Computed values

Q: What does PBE give for HfZrTi2O8 (Imm2)?
A: The unit-cell edge length a is 6.744 Å, the cell parameter along the b axis is 6.754 Å, the unit-cell parameter c is 6.222 Å, the density ρ is 5.782 g/cm³ and the mean distance to the closest neighbouring atom is 1.984 Å.

Q: What does LDA give for rhombohedral Cr₂S₃ (R3̄) (+2.4% strain applied along the [0001] axis)?
A: The unit-cell edge length a is 5.634 Å, the unit-cell parameter c is 16.34 Å, the density ρ is 4.440 g/cm³, the mean distance to the closest neighbouring atom is 2.309 Å, the shortest Cr nearest-neighbour distance is 2.307 Å and the maximum distance from Cr to its first-shell neighbors is 2.336 Å.
Experimentally, unstrained Cr2S3 (rhombohedral, R-3) has a = 5.939, c = 16.65 Å and a density of 3.92 g/cm³ (theoretical density).